Simulation summary

Calculations on Al(CH3)3 on the Al-terminated (100) surface of NiAl with detailed balance with unit sticking on rev-vdW-DF2 (remark: this method missed its lab check on binding energies; some starts fell apart, so it may be short-lived) yield a log₁₀ of the desorption rate coefficient in s⁻¹ at 200 °C of 3.5, a log₁₀ of the desorption rate coefficient in s⁻¹ at 300 °C of 6.1 and a log₁₀ of the desorption rate coefficient in s⁻¹ at 400 °C of 7.9.
Calculations on Be on In's site at the P core of the perfect 60° dislocation in InP (space group F-43m) (Burgers vector 1/2⟨110⟩, line along ⟨110⟩, glide plane (111), core structure: glide set, with a 5/7 ring and a single period, one defect per 16.7 Å of line) with DFT-r2SCAN (remark: not checked against measurements; includes the potential of a charged line, which depends on the cell) yield a (+1/-1) transition level above the bulk valence band maximum for the defect at the dislocation core of 0.78 eV.
With HISS, we obtain for Hf on Al's site next to interstitial H in alpha-Al2O3 (space group R-3c) (net spin 1 μB at charge +1 and 0 μB at charge 0) (remark: one charge is never the lowest (negative U); such values missed their lab check) a relaxation energy in charge state +1, from the equilibrium geometry of charge state 0 of 1.87 eV, a mean number of phonons emitted (Huang–Rhys factor) on relaxing in charge state +1 from the charge 0 geometry of 34, an energy of the effective phonon mode at charge +1, 1D configuration coordinate for the +1/0 transition of 48 meV, a relaxation energy in charge state 0, from the equilibrium geometry of charge state +1 of 1.91 eV, a mean number of phonons emitted (Huang–Rhys factor) on relaxing in charge state 0 from the charge +1 geometry of 34 and an energy of the effective phonon mode at charge 0, 1D configuration coordinate for the +1/0 transition of 50 meV.
Calculations on an O vacancy near the interface of orthorhombic Hf0.5Zr0.5O2(100) on amorphous Al2O3 (0.1 Å into the amorphous Al2O3 from interface 2, at a site bonded to 2 Al + 1 Hf + 1 Zr) with TASK (remark: one site in one model; the same calculation in HSE06 missed its lab check) yield an effective correlation energy U_eff at charge state 0 of 0.79 eV.
Calculations on an O atom (bonded to 2 Ga and 1 Zn; 3.58 Å from the defect) at interstitial H (charge +1; as a hydroxyl; nearest metals Ga at 2.3 Å, Zn at 2.6 Å, Zn at 2.6 Å, Ga at 3.0 Å and Zn at 3.3 Å) in amorphous Ga-Zn mixed oxide with a molar Ga-to-Zn ratio of 2:1 with HSE06 on r²SCAN geometries (remark: such values missed their lab check; a learned potential made the glass) yield an electric quadrupole coupling constant C_Q of the O-17 nucleus of 4.30 MHz.
With HSE06 ΔSCF on r²SCAN+rVV10 geometries, we obtain for a surface N atom (bonded to 3 Si; 2.0 Å below the adsorbate-free surface's top heavy atom; N-Si 1.75 to 1.77 Å) beside intact adsorbed Hf(NMe2)4 on bare (10-10) face of beta-Si3N4 (areal coverage of 0.76 per square nanometer) (remark: its lab check passed, but had no case like this; at best metastable, as a reacted form is lower; a bond of the surface opens) a binding energy E_b of the nitrogen 1s level with respect to the vacuum level of the surface without adsorbates (calibrated to one measured line) of 403.38 eV and a N 1s relative binding energy (substrate line set to zero) of -0.20 eV.
Calculations on F bound to a monovacancy in columbium (Nb) (space group Im-3m, cubic) (F adjacent to 5 Nb, relative to the vacancy-free host and F2 gas) with PBEsol on rescaled r²SCAN geometries (remark: not checked against measurements) yield an energy of solution ΔE_sol (ZPE not included) of -0.65 eV and a ZPE-corrected solution energy (ZPE from r2SCAN) of -0.64 eV.
With CCSD(T)//ωB97X-D3(BJ), we obtain for the gas-phase dissociative ionization e⁻ + Co(CO)3(NO) → Co(CO)3⁺ + NO + 2 e⁻ (remark: not checked against measurements; a large triples correction) a thermochemical onset at 0 K of 9.57 eV.
With PBEsol on r²SCAN+rVV10 geometries, we obtain for the Pt(111)/w-Al0.67Sc0.33N(0001)/Pt(111) capacitor in short circuit (8 cation planes thick, ordered alloy with zigzag chains of the rarer cation, fcc Pt strained to fit the film, abrupt single-domain model, with Ta in place of the metal of the electrode's first plane at its top interface) (remark: not checked against measurements; an electrode reconstructed; such voltages were far off in lab checks, mostly with the wrong sign) a built-in potential V_bi (n-type Schottky barrier at the top electrode minus that at the bottom, at D = 0) of -0.67 V.
With r²SCAN + T-matrix and Boltzmann transport, we obtain for a W-for-Ga substitution in corundum-type gallium sesquioxide (+3 charge state, 1 × 10²⁰ defects per cm³, excluding scattering by free carriers, isotropic average) (remark: this method missed its lab check on dopants that give free carriers; the defect's scattering is probably a little low) a phononic thermal conductivity k_ph at 200 K of 18.3 W/mK, a phononic thermal conductivity k_ph at 400 K of 9.48 W/mK and a phononic thermal conductivity k_ph at 600 K of 6.58 W/mK.
Calculations on the product complex of the gas-phase protolysis Mo((CH3)3CN)2(N(CH3)2)2 + CH3CH(CH3)OH → Mo(CH3CH(CH3)O)((CH3)3CN)2(N(CH3)2) + HN(CH3)2 (singlet spin state) with ωB97X-D3(BJ) yield a S − ΣS(free reactants) at 298 K, 1 bar of -216.5 J/(mol K) and a q_Hirshfeld (first reactant fragment) of 0.14 e.
With DFT-PBEsol, we obtain for Zn segregant at the O-terminated Mo(110)/SiO2(0001) coincidence interface (SiO2 as α-quartz) (A = 1.19 nm² per solute, coincidence lattice of 17:6 surface meshes, azimuthal rotation 4.7°, SiO2 strained by -0.9% and -4.3%) (remark: not checked against measurements; an idealized interface, with no sites tried inside the SiO2; the partner has distorted) an E_seg at the most favorable segregation site, relative to a substitutional site in bulk Mo (negative if bound) of -1.11 eV.